{"formula": "Rb2HfS3", "sg": "C2/m", "xc": "PBE", "E_form [eV per atom]": -1.43}